We ran r2SCAN+rVV10 on Hf2In3C (space group P-3m1) and found that its density is 10.10 g/cm³, its energy above competing phases is 35 meV/atom, its cohesive energy is 5.36 eV/atom and its states at Fermi level is 0.24 per eV per atom.
When SiH2 (space group Cmcm) is calculated with r2SCAN+rVV10, the volume is 12.9 Å³ per atom.